ZnSnN₂ (P-6m2, #187) by PET-OMat-S (machine-learned potential) -> E_f 0.23 eV per atom
MoAlSi (P3₂12, #153) by PET-MAD-S 1.6 (machine-learned potential) -> E_f -0.44 eV per atom